First-principles data

When Rh on Ge's site in amorphous GeO2 (mean over sites) is calculated with HSE06 hybrid DFT (remark: this method missed its lab check; a learned potential made the glass), the +1 → 0 charge transition level above the valence band top, atoms fixed in the relaxed structure of charge state +1 is 2.96 eV, the vertical defect level below E<sub>c</sub>, charge state +1 to 0 is 2.26 eV, the 0 → +1 charge transition level above the valence band top, atoms fixed in the relaxed structure of charge state 0 is 0.38 eV, the vertical defect level below E<sub>c</sub>, charge state 0 to +1 is 4.85 eV, the 0 → -1 charge transition level above the valence band top, atoms fixed in the relaxed structure of charge state 0 is 4.45 eV and the vertical defect level below E<sub>c</sub>, charge state 0 to -1 is 0.78 eV.
When non-crystalline Si–C–H (46 at.% Si, 47 at.% C and 7 at.% H, ρ = 2.672 g/cm³) is calculated with r2SCAN+rVV10 (remark: a learned potential made the glass), the harmonic specific heat at 100 K is 0.165 J/g·K, the harmonic specific heat at 150 K is 0.337 J/g·K, the harmonic specific heat at 200 K is 0.503 J/g·K, the harmonic specific heat at 250 K is 0.647 J/g·K, the harmonic specific heat at room temperature is 0.765 J/g·K and the harmonic specific heat at 400 K is 0.936 J/g·K.
We ran r2SCAN+rVV10 on non-crystalline SiLaO<sub>x</sub>N<sub>y</sub> (Si:La = 94:6, O:N = 65:35) (remark: a learned potential made the glass) and found that its high-frequency dielectric constant ε<sub>∞</sub> is 2.87 and its static permittivity ε<sub>s</sub> is 6.37.
When non-crystalline Ge<sub>35</sub>Sb<sub>25</sub>Te<sub>40</sub> is calculated with r2SCAN with HSE06's shift (remark: a learned potential made the glass), the refractive index (1550 nm) is 5.078.